At the vdW-DF-cx level, Ru3Ir (P-3m1) shows a DOS within ~0.2 eV of EF of 0.835 states/eV per atom.

At the PBE+D3(BJ) level, AlB2Sb3 (P-3m1) shows an average volume per atom of 20.5 Å³/atom.

According to PBEsol, ordered NiGe0.5Si0.5 (P2_1) (-0.8% equibiaxial strain in (001)) has a maximum distance from Ni to its first-shell neighbors of 2.929 Å and an out-of-plane strain ε⊥ for the (001) orientation of 1.260 %.

According to PBEsol, tetragonal ZrH2 (pressurized to 8 GPa) has a DOS within ~0.2 eV of EF of 0.166 states/eV per atom, a Drude plasma energy ħω_p averaged over directions of 3.961 eV, an in-plane Drude plasma frequency of 3.896 eV, a Drude plasma energy ħω_p along the c axis of 4.089 eV, an orientationally averaged ρλ figure of merit of 19.07 10⁻¹⁶ Ω m² and a basal-plane resistivity scaling figure of merit (ρ0λ) of 19.71 10⁻¹⁶ Ω m².

At the SCAN level, Ba3W2O9 (R-3c) (remark: doubtful: it includes the strain energy of another functional's geometry) shows a ΔHf of -2.90 eV atom⁻¹.

Measurements on unstrained PbS (Fm-3m) find a band gap of 0.41 eV (direct). At the GW (G0W0@PBE) level, galena (PbS) (Fm-3m) (+3.6% uniaxial strain along [111], other dimensions held) shows a calculated Eg of 0.72 eV.

At the PBE level, ZrTiSi2 (Pmmm) shows an a-axis lattice constant of 3.792 Å, a b-axis lattice constant of 3.884 Å, a c lattice constant of 4.441 Å, a theoretical density of 4.957 g/cm³ and a mean nearest-neighbor separation of 2.714 Å.

At the PBE level, Zn2Ni3O5 (R-3m) (non-spin-polarized) shows a calculated Eg of 0.00 eV.